Simulation summary

CaNiO2 [R-3m] | PBEsol | net moment: 0.50 μB per atom